Relaxed structures from a DFT study of these cases:
- bis(ethylcyclopentadienyl)manganese adsorbed on bare Ru(0001)
- the reaction Mn(EtCp)2 → C14H17Mn* + H* (by C-H scission; Mn(EtCp)2 = bis(ethylcyclopentadienyl)manganese) on bare Ru(0001)
- the reaction Mn(EtCp)2 → Mn(EtCp)* + EtCp* (Mn(EtCp)2 = bis(ethylcyclopentadienyl)manganese) on bare Ru(0001)

They can include metastable forms and reference structures, such as a clean host or a free molecule. Learned potentials proposed many of the starting structures, and made any amorphous part.

A slab (C14H18MnRu64, net moment 3.2 μB), relaxed in r2SCAN+rVV10 with the first 32 atoms held:
97
Lattice="10.788 0 0 -5.394 9.3427 0 0 0 30" pbc="T T F"
Ru 0 1.557 6
Ru 2.697 1.557 6
Ru 5.394 1.557 6
Ru 8.091 1.557 6
Ru -1.348 3.893 6
Ru 1.348 3.893 6
Ru 4.045 3.893 6
Ru 6.743 3.893 6
Ru -2.697 6.228 6
Ru 0 6.228 6
Ru 2.697 6.228 6
Ru 5.394 6.228 6
Ru -4.045 8.564 6
Ru -1.348 8.564 6
Ru 1.348 8.564 6
Ru 4.045 8.564 6
Ru 1.348 0.779 8.126
Ru 4.045 0.779 8.126
Ru 6.743 0.779 8.126
Ru 9.44 0.779 8.126
Ru 0 3.114 8.126
Ru 2.697 3.114 8.126
Ru 5.394 3.114 8.126
Ru 8.091 3.114 8.126
Ru -1.348 5.45 8.126
Ru 1.348 5.45 8.126
Ru 4.045 5.45 8.126
Ru 6.743 5.45 8.126
Ru -2.697 7.786 8.126
Ru 0 7.786 8.126
Ru 2.697 7.786 8.126
Ru 5.394 7.786 8.126
Ru 2.699 1.566 10.239
Ru -1.359 3.895 10.227
Ru -2.707 6.231 10.248
Ru -4.052 8.547 10.213
Ru -1.354 8.56 10.245
Ru 1.34 8.558 10.243
Ru -0.005 1.555 10.257
Ru 5.386 1.553 10.253
Ru 8.096 1.556 10.255
Ru 1.349 3.893 10.253
Ru 4.04 3.898 10.254
Ru 6.747 3.902 10.254
Ru -0.002 6.231 10.264
Ru 2.695 6.23 10.251
Ru 5.387 6.222 10.261
Ru 4.047 8.583 10.264
Ru 1.381 0.711 12.261
Ru 4.02 0.75 12.334
Ru 6.744 0.749 12.311
Ru 8.098 3.14 12.335
Ru -0.011 3.198 12.286
Ru 5.36 3.153 12.303
Ru -1.337 5.454 12.29
Ru 1.328 5.469 12.303
Ru 4.04 5.502 12.293
Ru 6.729 5.484 12.296
Ru 2.69 7.749 12.29
Ru -2.72 7.776 12.293
Ru 0.005 7.762 12.293
Ru 5.396 7.764 12.302
Ru 2.665 3.124 12.395
Ru 9.429 0.767 12.464
H 6.9 0.839 14.201
C 7.886 1.418 14.158
C 4.13 2.49 14.191
Mn 0.448 1.701 14.264
H 5.074 3.106 14.251
C 4.111 1.076 14.548
C 7.921 2.82 14.567
H 7.047 3.455 14.633
H 4.998 0.477 14.716
C 2.924 3.085 14.718
C 9.004 0.753 14.813
H 2.829 4.139 14.942
H 3.607 9.035 15.025
H -2.477 8.078 15.226
C 2.944 0.836 15.34
C 2.238 2.046 15.476
C 8.997 2.987 15.49
H -0.738 4.81 15.451
H -3.095 5.505 15.53
C 9.609 1.742 15.694
H -4.841 8.684 15.69
C -2.709 8.852 15.971
C -1.412 4.274 16.137
H 1.555 2.266 16.293
C -2.599 5.181 16.45
C -4.112 8.634 16.507
H -0.561 1.503 16.552
H -1.973 8.712 16.775
H -0.832 4.067 17.043
H -2.26 6.077 16.971
H -4.205 7.646 16.959
H 7.454 4.674 17.079
H 1.016 0.029 17.268

A slab (C14H18MnRu64, net moment 1 μB), relaxed in r2SCAN+rVV10 with the first 32 atoms held:
97
Lattice="10.788 0 0 -5.394 9.3427 0 0 0 30" pbc="T T F"
Ru 0 1.557 6
Ru 2.697 1.557 6
Ru 5.394 1.557 6
Ru 8.091 1.557 6
Ru -1.348 3.893 6
Ru 1.348 3.893 6
Ru 4.045 3.893 6
Ru 6.743 3.893 6
Ru -2.697 6.228 6
Ru 0 6.228 6
Ru 2.697 6.228 6
Ru 5.394 6.228 6
Ru -4.045 8.564 6
Ru -1.348 8.564 6
Ru 1.348 8.564 6
Ru 4.045 8.564 6
Ru 1.348 0.779 8.126
Ru 4.045 0.779 8.126
Ru 6.743 0.779 8.126
Ru 9.44 0.779 8.126
Ru 0 3.114 8.126
Ru 2.697 3.114 8.126
Ru 5.394 3.114 8.126
Ru 8.091 3.114 8.126
Ru -1.348 5.45 8.126
Ru 1.348 5.45 8.126
Ru 4.045 5.45 8.126
Ru 6.743 5.45 8.126
Ru -2.697 7.786 8.126
Ru 0 7.786 8.126
Ru 2.697 7.786 8.126
Ru 5.394 7.786 8.126
Ru -0.004 1.564 10.247
Ru 1.347 3.891 10.247
Ru 2.698 6.232 10.246
Ru -4.047 8.567 10.249
Ru 4.038 8.563 10.247
Ru 2.701 1.558 10.256
Ru 5.394 1.551 10.259
Ru 8.08 1.562 10.252
Ru -1.347 3.892 10.253
Ru 4.04 3.897 10.26
Ru 6.747 3.896 10.261
Ru -2.699 6.234 10.253
Ru -0.002 6.229 10.251
Ru 5.395 6.224 10.255
Ru -1.355 8.562 10.256
Ru 1.351 8.565 10.252
Ru 1.358 0.805 12.333
Ru 4.07 0.783 12.298
Ru 6.733 0.775 12.304
Ru 9.416 0.783 12.333
Ru 2.711 3.136 12.298
Ru 5.388 3.118 12.305
Ru 8.089 3.123 12.305
Ru -0.01 3.166 12.291
Ru 1.349 5.449 12.305
Ru 4.034 5.431 12.298
Ru 6.749 5.425 12.296
Ru -1.35 5.454 12.306
Ru -2.668 7.764 12.302
Ru 0.005 7.784 12.305
Ru 2.649 7.767 12.295
Ru 5.399 7.768 12.33
C 10.67 0.085 14.134
H 9.646 0.578 14.268
C 1.101 0.812 14.592
C 5.47 8.018 14.593
H 1.126 1.885 14.747
H 4.661 7.308 14.735
H -1.337 9.327 14.95
H 3.382 2.334 15.327
H 8.999 2.831 15.319
C -4.032 7.94 15.259
C -3.417 9.224 15.283
H 7.273 3.108 15.5
H 7.671 0.69 15.684
H -3.598 7.03 15.651
C 3.349 0.211 15.769
C 8.165 2.76 16.026
C 3.529 1.666 16.181
Mn -5.255 9.27 16.236
C 7.973 1.334 16.52
H 4.543 1.837 16.546
H -1.782 8.874 16.585
H 8.364 3.45 16.85
H 2.825 1.95 16.966
C 9.174 0.743 17.194
H 7.136 1.301 17.228
H 3.263 7.921 17.266
H -0.244 2.473 17.478
C 3.964 8.709 17.509
C -0.444 1.422 17.628
C 5.233 8.538 18.141
C 0.458 0.482 18.21
H 5.646 7.611 18.508
H 1.421 0.705 18.643

A slab (C14H18MnRu64, net moment 1 μB), relaxed in r2SCAN+rVV10 with the first 32 atoms held:
97
Lattice="10.788 0 0 -5.394 9.3427 0 0 0 30" pbc="T T F"
Ru 0 1.557 6
Ru 2.697 1.557 6
Ru 5.394 1.557 6
Ru 8.091 1.557 6
Ru -1.348 3.893 6
Ru 1.348 3.893 6
Ru 4.045 3.893 6
Ru 6.743 3.893 6
Ru -2.697 6.228 6
Ru 0 6.228 6
Ru 2.697 6.228 6
Ru 5.394 6.228 6
Ru -4.045 8.564 6
Ru -1.348 8.564 6
Ru 1.348 8.564 6
Ru 4.045 8.564 6
Ru 1.348 0.779 8.126
Ru 4.045 0.779 8.126
Ru 6.743 0.779 8.126
Ru 9.44 0.779 8.126
Ru 0 3.114 8.126
Ru 2.697 3.114 8.126
Ru 5.394 3.114 8.126
Ru 8.091 3.114 8.126
Ru -1.348 5.45 8.126
Ru 1.348 5.45 8.126
Ru 4.045 5.45 8.126
Ru 6.743 5.45 8.126
Ru -2.697 7.786 8.126
Ru 0 7.786 8.126
Ru 2.697 7.786 8.126
Ru 5.394 7.786 8.126
Ru -4.043 8.563 10.246
Ru -1.354 8.566 10.247
Ru 1.35 8.568 10.246
Ru 4.041 8.561 10.246
Ru -0.002 1.559 10.25
Ru 2.697 1.563 10.257
Ru 5.392 1.555 10.261
Ru 8.085 1.565 10.255
Ru -1.346 3.892 10.255
Ru 1.343 3.892 10.253
Ru 4.038 3.9 10.26
Ru 6.746 3.898 10.261
Ru -2.7 6.235 10.251
Ru -0.002 6.231 10.251
Ru 2.696 6.234 10.252
Ru 5.392 6.221 10.251
Ru 1.358 0.798 12.337
Ru 4.065 0.781 12.298
Ru 6.713 0.785 12.298
Ru 9.41 0.783 12.33
Ru 2.714 3.139 12.298
Ru 5.388 3.114 12.306
Ru 8.075 3.139 12.298
Ru -0.003 3.157 12.303
Ru 6.744 5.447 12.304
Ru -1.349 5.461 12.303
Ru 1.343 5.454 12.305
Ru 4.035 5.452 12.305
Ru -2.656 7.764 12.293
Ru -0.004 7.793 12.306
Ru 2.657 7.755 12.291
Ru 5.394 7.771 12.332
C 5.384 9.203 14.13
H 5.457 8.068 14.263
C 9.537 0.553 14.587
C 1.112 0.727 14.607
H 8.592 0.039 14.725
H 2.129 0.378 14.754
H -2.022 3.521 15.01
H -3.638 6.601 15.24
C -0.884 1.766 15.296
H 7.06 1.774 15.325
C 0.536 1.871 15.286
H 6.645 4.92 15.282
H 1.106 2.694 15.693
H 4.642 6.245 15.665
C 8.926 2.772 15.806
C 6.742 5.822 15.892
Mn -0.034 0.139 16.238
C 7.582 2.172 16.201
C 5.392 6.223 16.467
H 6.936 2.931 16.643
H -1.41 3.315 16.642
H 7.478 5.625 16.676
H 7.705 1.362 16.924
H 5.045 5.453 17.167
C 5.398 7.543 17.177
H -3.227 8.056 17.329
H 3.229 7.983 17.389
C -4.254 8.318 17.541
C 4.251 8.28 17.581
C 0.7 0.183 18.166
C 10.06 0.155 18.193
H 9.417 0.915 18.611
H 1.332 0.963 18.563

A slab (C14H18MnRu64, net moment 0.9 μB), relaxed in r2SCAN+rVV10 with the first 32 atoms held:
97
Lattice="10.788 0 0 -5.394 9.3427 0 0 0 30" pbc="T T F"
Ru 0 1.557 6
Ru 2.697 1.557 6
Ru 5.394 1.557 6
Ru 8.091 1.557 6
Ru -1.348 3.893 6
Ru 1.348 3.893 6
Ru 4.045 3.893 6
Ru 6.743 3.893 6
Ru -2.697 6.228 6
Ru 0 6.228 6
Ru 2.697 6.228 6
Ru 5.394 6.228 6
Ru -4.045 8.564 6
Ru -1.348 8.564 6
Ru 1.348 8.564 6
Ru 4.045 8.564 6
Ru 1.348 0.779 8.126
Ru 4.045 0.779 8.126
Ru 6.743 0.779 8.126
Ru 9.44 0.779 8.126
Ru 0 3.114 8.126
Ru 2.697 3.114 8.126
Ru 5.394 3.114 8.126
Ru 8.091 3.114 8.126
Ru -1.348 5.45 8.126
Ru 1.348 5.45 8.126
Ru 4.045 5.45 8.126
Ru 6.743 5.45 8.126
Ru -2.697 7.786 8.126
Ru 0 7.786 8.126
Ru 2.697 7.786 8.126
Ru 5.394 7.786 8.126
Ru -0.003 1.558 10.248
Ru 2.697 1.556 10.245
Ru 1.346 8.561 10.245
Ru 4.042 8.566 10.25
Ru 5.389 1.557 10.255
Ru 8.092 1.558 10.254
Ru -1.353 3.897 10.259
Ru 1.346 3.89 10.258
Ru 4.044 3.897 10.258
Ru 6.74 3.886 10.258
Ru -2.694 6.23 10.256
Ru -0.005 6.23 10.25
Ru 2.697 6.23 10.25
Ru 5.385 6.23 10.257
Ru -4.047 8.566 10.253
Ru -1.349 8.565 10.25
Ru 4.078 0.764 12.291
Ru 6.738 0.776 12.304
Ru 9.401 0.763 12.289
Ru -0.027 3.119 12.33
Ru 2.715 3.119 12.332
Ru 5.415 3.118 12.298
Ru 8.061 3.118 12.297
Ru -1.376 5.475 12.297
Ru 1.345 5.486 12.298
Ru 4.064 5.472 12.296
Ru 6.737 5.452 12.303
Ru -2.695 7.753 12.292
Ru -0.008 7.797 12.3
Ru 2.697 7.794 12.3
Ru 5.385 7.752 12.293
Ru 1.342 0.77 12.379
H 1.419 5.621 14.312
C 0.618 1.243 14.433
C 2.106 1.328 14.426
H 0.052 0.361 14.719
H 2.768 0.513 14.7
C 0.11 2.613 14.664
C 2.46 2.744 14.67
H -0.916 2.843 14.914
H 3.451 3.086 14.942
C 1.239 3.511 14.861
H -0.967 5.253 15.034
C 1.173 4.963 15.194
C -0.159 5.425 15.755
H 2.001 5.197 15.872
H -0.134 6.496 15.958
Mn 1.307 2.034 16.256
H -0.402 4.892 16.677
H 5.41 8.253 16.988
H 9.45 0.023 17.074
C 4.941 9.016 17.616
H -2.904 9.179 17.654
C 1.915 0.737 17.818
C 0.496 0.812 17.811
C 2.444 2.045 18.001
C 0.144 2.178 17.995
H 3.491 2.306 18.043
H -0.866 2.562 18.008
C 1.341 2.948 18.111
H 1.402 4.013 18.276
H 3.819 7.572 18.79
C 4.516 8.396 18.95
H 5.382 8.012 19.491
H 4.028 9.138 19.584

A slab (C14H18MnRu64, net moment 1.1 μB), relaxed in r2SCAN+rVV10 with the first 32 atoms held:
97
Lattice="10.788 0 0 -5.394 9.3427 0 0 0 30" pbc="T T F"
Ru 0 1.557 6
Ru 2.697 1.557 6
Ru 5.394 1.557 6
Ru 8.091 1.557 6
Ru -1.348 3.893 6
Ru 1.348 3.893 6
Ru 4.045 3.893 6
Ru 6.743 3.893 6
Ru -2.697 6.228 6
Ru 0 6.228 6
Ru 2.697 6.228 6
Ru 5.394 6.228 6
Ru -4.045 8.564 6
Ru -1.348 8.564 6
Ru 1.348 8.564 6
Ru 4.045 8.564 6
Ru 1.348 0.779 8.126
Ru 4.045 0.779 8.126
Ru 6.743 0.779 8.126
Ru 9.44 0.779 8.126
Ru 0 3.114 8.126
Ru 2.697 3.114 8.126
Ru 5.394 3.114 8.126
Ru 8.091 3.114 8.126
Ru -1.348 5.45 8.126
Ru 1.348 5.45 8.126
Ru 4.045 5.45 8.126
Ru 6.743 5.45 8.126
Ru -2.697 7.786 8.126
Ru 0 7.786 8.126
Ru 2.697 7.786 8.126
Ru 5.394 7.786 8.126
Ru -0.007 1.559 10.249
Ru 2.699 1.556 10.243
Ru 5.388 1.561 10.245
Ru 8.094 1.562 10.248
Ru -4.046 8.553 10.247
Ru -1.354 8.57 10.247
Ru 4.044 8.571 10.249
Ru -1.351 3.898 10.267
Ru 1.342 3.895 10.257
Ru 4.047 3.9 10.255
Ru 6.742 3.89 10.259
Ru -2.695 6.235 10.261
Ru 0.004 6.227 10.255
Ru 2.691 6.228 10.251
Ru 5.388 6.234 10.26
Ru 1.346 8.566 10.251
Ru 4.081 0.746 12.291
Ru 1.348 0.768 12.333
Ru 6.739 0.787 12.304
Ru 9.393 0.755 12.292
Ru 2.707 3.135 12.331
Ru 5.419 3.122 12.297
Ru 8.061 3.113 12.301
Ru 6.732 5.448 12.303
Ru -1.364 5.47 12.31
Ru 1.357 5.495 12.301
Ru 4.055 5.471 12.297
Ru -2.7 7.796 12.298
Ru 0.002 7.805 12.297
Ru 2.688 7.789 12.302
Ru 5.389 7.783 12.301
Ru -0.025 3.118 12.36
C 1.339 2.153 14.1
H 1.388 0.994 14.225
C 2.514 2.938 14.6
H 3.524 2.542 14.658
C 0.152 2.843 14.691
H -1.525 5.609 14.689
H -0.821 2.374 14.799
H -0.09 6.604 15.023
H 5.129 7.043 15.31
H 4.776 8.763 15.275
C 2.021 4.008 15.436
H -3.525 8.249 15.393
C 0.603 3.942 15.519
C -0.872 5.999 15.489
H 2.643 4.756 15.908
C 5.188 7.962 15.897
H -1.495 6.652 16.103
Mn 1.454 2.2 16.222
C -0.284 4.854 16.306
C -4.16 8.253 16.291
H -1.098 4.264 16.74
H 4.543 7.847 16.772
H 3.627 0.515 16.889
H -3.781 7.437 16.919
C 1.425 0.196 17.031
H 0.294 5.26 17.142
C 2.669 0.854 17.262
H 10.146 0.798 17.593
C 0.42 0.991 17.645
C 2.432 2.039 18.026
C 1.024 2.125 18.257
H 3.178 2.74 18.37
H 0.511 2.905 18.799

A slab (C14H18MnRu64, net moment 3.7 μB), relaxed in r2SCAN+rVV10 with the first 32 atoms held:
97
Lattice="10.788 0 0 -5.394 9.3427 0 0 0 30" pbc="T T F"
Ru 0 1.557 6
Ru 2.697 1.557 6
Ru 5.394 1.557 6
Ru 8.091 1.557 6
Ru -1.348 3.893 6
Ru 1.348 3.893 6
Ru 4.045 3.893 6
Ru 6.743 3.893 6
Ru -2.697 6.228 6
Ru 0 6.228 6
Ru 2.697 6.228 6
Ru 5.394 6.228 6
Ru -4.045 8.564 6
Ru -1.348 8.564 6
Ru 1.348 8.564 6
Ru 4.045 8.564 6
Ru 1.348 0.779 8.126
Ru 4.045 0.779 8.126
Ru 6.743 0.779 8.126
Ru 9.44 0.779 8.126
Ru 0 3.114 8.126
Ru 2.697 3.114 8.126
Ru 5.394 3.114 8.126
Ru 8.091 3.114 8.126
Ru -1.348 5.45 8.126
Ru 1.348 5.45 8.126
Ru 4.045 5.45 8.126
Ru 6.743 5.45 8.126
Ru -2.697 7.786 8.126
Ru 0 7.786 8.126
Ru 2.697 7.786 8.126
Ru 5.394 7.786 8.126
Ru 2.69 1.56 10.236
Ru 5.386 1.552 10.228
Ru 1.354 3.893 10.232
Ru 4.043 3.903 10.238
Ru -2.708 6.225 10.24
Ru -1.352 8.563 10.244
Ru 1.336 8.558 10.233
Ru 0 1.542 10.253
Ru 8.081 1.548 10.258
Ru -1.354 3.898 10.268
Ru 6.745 3.905 10.261
Ru 0.001 6.228 10.257
Ru 2.701 6.227 10.258
Ru 5.383 6.234 10.257
Ru -4.054 8.564 10.251
Ru 4.051 8.569 10.254
Ru 1.341 0.796 12.345
Ru 4.076 0.763 12.297
Ru 6.744 0.78 12.325
Ru 0.022 3.124 12.273
Ru 5.375 3.162 12.266
Ru 1.337 5.448 12.329
Ru -1.351 5.493 12.308
Ru 4.057 5.477 12.295
Ru 6.711 5.469 12.291
Ru -2.702 7.743 12.319
Ru 0.013 7.77 12.305
Ru 2.702 7.761 12.305
Ru 5.366 7.75 12.291
Ru 9.427 0.792 12.352
Ru 2.689 3.111 12.369
Ru 8.04 3.113 12.363
H 1.365 7.002 13.403
C 7.67 1.42 14.022
H -2.598 7.377 14.216
Mn -1.171 3.964 14.306
C 3.97 0.955 14.44
C 3.681 2.386 14.423
C 2.7 0.265 14.514
C 1.644 1.234 14.497
C 2.262 2.571 14.482
C 7.462 2.729 14.631
H 6.528 3.279 14.603
C 8.816 0.859 14.706
H 3.69 9.15 14.701
H 4.387 3.137 14.757
H 4.88 0.55 14.869
H 0.676 1.048 14.935
H 1.796 3.437 14.934
H 5.804 8.019 14.906
C -2.827 8.193 14.981
C -4.163 7.841 15.61
C 9.212 1.755 15.748
H -2 7.999 15.677
C 8.373 2.878 15.753
H 6.591 6.782 15.873
H -2.393 4.943 16.411
H -0.818 1.558 16.497
H -4.343 8.435 16.51
C 8.253 3.93 16.825
H 6.086 4.108 16.814
C 6.89 3.897 17.522
H -1.734 3.786 17.556
H 6.707 2.912 17.954
H 6.841 4.643 18.317

A slab (C14H18MnRu64, net moment 2.8 μB), relaxed in r2SCAN+rVV10 with the first 32 atoms held:
97
Lattice="10.788 0 0 -5.394 9.3427 0 0 0 30" pbc="T T F"
Ru 0 1.557 6
Ru 2.697 1.557 6
Ru 5.394 1.557 6
Ru 8.091 1.557 6
Ru -1.348 3.893 6
Ru 1.349 3.893 6
Ru 4.046 3.893 6
Ru 6.743 3.893 6
Ru -2.697 6.229 6
Ru 0 6.229 6
Ru 2.697 6.229 6
Ru 5.394 6.229 6
Ru -4.045 8.564 6
Ru -1.348 8.564 6
Ru 1.349 8.564 6
Ru 4.046 8.564 6
Ru 1.349 0.779 8.126
Ru 4.045 0.779 8.126
Ru 6.743 0.779 8.126
Ru 9.44 0.779 8.126
Ru 0 3.114 8.126
Ru 2.697 3.114 8.126
Ru 5.394 3.114 8.126
Ru 8.091 3.114 8.126
Ru -1.348 5.45 8.126
Ru 1.349 5.45 8.126
Ru 4.046 5.45 8.126
Ru 6.743 5.45 8.126
Ru -2.697 7.786 8.126
Ru 0 7.786 8.126
Ru 2.697 7.786 8.126
Ru 5.394 7.786 8.126
Ru 1.347 3.892 10.237
Ru 4.042 3.89 10.235
Ru -2.698 6.225 10.232
Ru 0.004 6.232 10.232
Ru 5.386 6.234 10.232
Ru -0.001 1.563 10.265
Ru 2.695 1.551 10.25
Ru 5.389 1.562 10.265
Ru 8.089 1.554 10.265
Ru -1.346 3.899 10.252
Ru 6.736 3.899 10.253
Ru 2.695 6.226 10.269
Ru -4.047 8.571 10.254
Ru -1.354 8.568 10.254
Ru 1.344 8.568 10.254
Ru 4.045 8.567 10.255
Ru 1.327 0.817 12.301
Ru 4.06 0.808 12.299
Ru 6.741 0.771 12.306
Ru 9.436 0.773 12.308
Ru 0.014 3.121 12.3
Ru 2.692 3.107 12.307
Ru 5.373 3.12 12.301
Ru 8.089 3.083 12.286
Ru 1.325 5.414 12.318
Ru 4.062 5.415 12.313
Ru -2.7 7.814 12.304
Ru 0.031 7.796 12.301
Ru 2.695 7.848 12.329
Ru 5.355 7.801 12.306
Ru -1.344 5.446 12.376
Ru 6.73 5.438 12.358
Mn 2.708 6.209 14.3
C -1.522 6.678 14.426
C -3.844 6.778 14.396
C -2.65 7.615 14.427
C -2.006 5.329 14.492
C 7.308 5.387 14.476
H -0.527 6.974 14.746
H 5.967 7.16 14.689
H 3.669 0.136 14.903
H 1.915 0.172 14.949
H -1.458 4.512 14.942
H 6.692 4.637 14.955
H 2.503 2.977 15.236
H 4.966 3.267 15.173
C -2.607 8.899 15.213
H 4.555 1.839 16.108
C 4.478 2.926 16.093
C 3.025 3.373 16.12
C 2.85 4.861 16.174
H 0.633 5.099 16.151
C 1.61 5.56 16.192
H 4.938 5.637 16.23
C 3.878 5.841 16.233
C 1.875 6.953 16.274
C 3.281 7.128 16.295
H 1.143 7.747 16.294
H 3.8 8.074 16.325
C -2.573 8.659 16.724
H 5.035 3.316 16.949
H 2.515 2.933 16.985
H -1.696 8.073 17.009
H -3.461 8.112 17.05
H 2.854 0.262 17.269

A slab (C14H18MnRu64, net moment 3.2 μB), relaxed in r2SCAN+rVV10 with the first 32 atoms held:
97
Lattice="10.788 0 0 -5.394 9.3427 0 0 0 30" pbc="T T F"
Ru 0 1.557 6
Ru 2.697 1.557 6
Ru 5.394 1.557 6
Ru 8.091 1.557 6
Ru -1.348 3.893 6
Ru 1.348 3.893 6
Ru 4.045 3.893 6
Ru 6.743 3.893 6
Ru -2.697 6.228 6
Ru 0 6.228 6
Ru 2.697 6.228 6
Ru 5.394 6.228 6
Ru -4.045 8.564 6
Ru -1.348 8.564 6
Ru 1.348 8.564 6
Ru 4.045 8.564 6
Ru 1.348 0.779 8.126
Ru 4.045 0.779 8.126
Ru 6.743 0.779 8.126
Ru 9.44 0.779 8.126
Ru 0 3.114 8.126
Ru 2.697 3.114 8.126
Ru 5.394 3.114 8.126
Ru 8.091 3.114 8.126
Ru -1.348 5.45 8.126
Ru 1.348 5.45 8.126
Ru 4.045 5.45 8.126
Ru 6.743 5.45 8.126
Ru -2.697 7.786 8.126
Ru 0 7.786 8.126
Ru 2.697 7.786 8.126
Ru 5.394 7.786 8.126
Ru 5.401 1.566 10.249
Ru 1.327 3.901 10.221
Ru 4.064 3.895 10.236
Ru -0.006 6.222 10.244
Ru 5.387 6.234 10.227
Ru -1.362 8.545 10.216
Ru 1.356 8.566 10.248
Ru 0.012 1.558 10.263
Ru 2.698 1.556 10.251
Ru 8.089 1.56 10.263
Ru -1.356 3.888 10.261
Ru 6.732 3.877 10.261
Ru -2.698 6.224 10.261
Ru 2.689 6.235 10.25
Ru -4.041 8.579 10.259
Ru 4.044 8.559 10.256
Ru 2.669 3.188 12.245
Ru 4.121 0.699 12.265
Ru 9.433 0.75 12.341
Ru 6.746 0.759 12.295
Ru 8.056 3.1 12.288
Ru 4.045 5.449 12.33
Ru 6.766 5.446 12.35
Ru -1.329 5.489 12.283
Ru 1.341 5.454 12.283
Ru -2.652 7.794 12.286
Ru -0.015 7.785 12.288
Ru 2.68 7.797 12.292
Ru 5.395 7.775 12.285
Ru 1.355 0.767 12.445
Ru 0.002 3.135 12.361
Ru 5.371 3.055 12.607
H 9.63 0.819 14.245
C -0.172 1.404 14.194
Mn 3.196 1.85 14.213
C 5.704 5.891 14.343
C 6.8 4.955 14.448
C 4.426 5.176 14.427
C -0.151 2.795 14.643
C 6.224 3.598 14.617
C 4.786 3.747 14.629
H 5.788 6.933 14.648
H -1.031 3.425 14.698
C 0.992 0.756 14.783
H 1.398 5.633 14.772
H 7.902 2.303 14.948
H 7.743 5.221 14.917
H 5.915 0.763 14.976
H 3.611 5.615 14.995
H -4.355 9.037 14.977
H 4.215 3.195 15.397
H -0.219 5.54 15.449
C 6.979 2.596 15.464
C 0.937 2.959 15.548
C 1.617 1.733 15.664
C 0.841 5.492 15.709
C 6.227 1.336 15.857
H 7.299 3.125 16.373
C 1.209 4.174 16.375
H 1.068 6.343 16.355
H 6.861 0.686 16.464
H 2.284 1.48 16.488
H 5.335 1.564 16.452
H 2.263 4.182 16.672
H 0.641 4.077 17.311
